DFT results

low-temperature LaIr2Si2 (100), 4.1 Å thick by PBE -> work function 4.1 eV